{"compound": "HfFeGe", "space_group": "P-62m, No. 189", "method": "r2SCAN meta-GGA", "formation energy [eV/atom]": -0.55}
{"compound": "CaMg2Au4", "space_group": "I4/mmm, No. 139", "method": "r2SCAN meta-GGA", "formation energy [eV/atom]": -0.67}